Simulation summary

We ran r2SCAN+rVV10 on the reaction Si-CH3 + H2 → Si-H + CH4 of one molecule with one Si-CH3 bond in p-OSG (SiCOH) with 2 CH3 per 3 Si (cell composition Si27C18O45H54) (in the product state for a single 1.84 Å bond selected for its low transition-state energy, attacked Si coordinated by 3 O and 1 C, leaving C by 3 H and 1 Si at 109°, 111° and 112° to that bond) (remark: the glass is a bond-switching model) and found that its partial charge of the attacked silicon from Bader analysis is 3.13 e and its q_Bader(attacking H of the molecule) is -0.67 e.

When the reaction Si-CH3 + CH3OH → Si-OCH3 + CH4 of one molecule with one Si-CH3 bond in Si36N22C28H54 model of a-SiCN:H at 39 at% H (at one 1.87 Å bond picked for a low transition state, with the attacked Si bonded to 2 N and 2 C, and the leaving C to 3 H and 1 Si at angles of 109°, 110° and 114° to the bond, before the molecule comes) is calculated with r2SCAN+rVV10 (remark: the glass is a bond-switching model), the partial charge of the attacked silicon from Bader analysis is 2.90 e and the partial charge (Bader) on the leaving C is -0.70 e.

We ran r2SCAN+rVV10 on the reaction Si-O + HCl → Si-Cl + H-O of one molecule with one Si-O bond in fluorinated silicate glass (SiOF) containing 7 at.% F (Si36F8O68 cell) (at one 1.62 Å bond picked for a low product, with the attacked Si bonded to 1 F and 3 O, and the leaving O to 2 Si at an angle of 135° to the bond, with the molecule beside it, before it reacts) (remark: the glass is a bond-switching model) and found that its partial charge of the attacked silicon from Bader analysis is 3.28 e, its partial charge (Bader) on the leaving O is -1.63 e, its Bader charge on the Cl atom of the molecule is -0.30 e and its Bader charge on the transferred H atom is 0.32 e.

We ran r2SCAN+rVV10 on the reaction Si-N + HBr → Si-Br + H-N of one molecule with one Si-N bond in glassy Si2N2O (at one 1.75 Å bond picked as typical, with the attacked Si bonded to 2 O and 2 N, and the leaving N to 3 Si at angles of 131° and 132° to the bond, before the molecule comes) (remark: a learned potential made the glass) and found that its partial charge of the attacked silicon from Bader analysis is 3.18 e and its partial charge (Bader) on the leaving N is -2.27 e.

When the reaction Si-O + NH3 → Si-NH2 + H-O of one molecule with one Si-O bond in glassy SiO2 (state: pre-reaction complex, site: one bond selected for low TS energy, length: 1.63 Å, attacked Si neighbours: 4 O, leaving O neighbours: 2 Si, bond angle at leaving O: 143°) is calculated with r2SCAN+rVV10 (remark: a learned potential made the glass; other bonds change too), the partial charge of the attacked silicon from Bader analysis is 3.27 e, the partial charge (Bader) on the leaving O is -1.63 e, the Bader charge on the N atom of the molecule is -1.28 e and the Bader charge on the transferred H atom is 0.44 e.

We ran r2SCAN+rVV10 on the reaction Si-OH + NH3 → Si-NH2 + H2O of one molecule with one Si-OH bond in amorphous SiO2 network averaging 1/6 OH group per Si atom (model stoichiometry Si36O75H6) (at one 1.61 Å bond picked as typical, with the attacked Si bonded to 4 O, and the leaving O to 1 H and 1 Si at an angle of 125° to the bond, before the molecule comes) (remark: the glass is a bond-switching model) and found that its partial charge of the attacked silicon from Bader analysis is 3.27 e and its partial charge (Bader) on the leaving O is -1.47 e.

We ran r2SCAN+rVV10 on the reaction Si-O + NH3 → Si-NH2 + H-O of one molecule with one Si-O bond in amorphous SiOCN with 11 at.% H (Si40O40N18C10H14 model) (at one 1.65 Å bond picked for a low transition state and for a low product, with the attacked Si bonded to 2 O and 2 N, and the leaving O to 2 Si at an angle of 134° to the bond, before the molecule comes) (remark: the glass is a bond-switching model) and found that its partial charge of the attacked silicon from Bader analysis is 3.18 e and its partial charge (Bader) on the leaving O is -1.63 e.

When the reaction Si-CH3 + HF → Si-F + CH4 of one molecule with one Si-CH3 bond in organosilicate glass (SiCOH) with one methyl group to three Si (modelled as Si30C10O55H30) (at one 1.83 Å bond picked as typical, with the attacked Si bonded to 3 O and 1 C, and the leaving C to 3 H and 1 Si at angles of 110°, 110° and 112° to the bond, at the transition state) is calculated with r2SCAN+rVV10 (remark: the glass is a bond-switching model), the partial charge of the attacked silicon from Bader analysis is 3.22 e, the partial charge (Bader) on the leaving C is -0.74 e, the Bader charge on the F atom of the molecule is -0.79 e and the Bader charge on the transferred H atom is 0.47 e.